Computed values

CaTlTeI [R3m], atomically thin sheet, 2 layers thick
functional: HSE06
calculated energy band gap: 1.11 eV

A15 W
functional: mBEEF
near-Fermi-level density of states (DOS, window half-width ≈ 0.4 eV): 0.418 states/eV per atom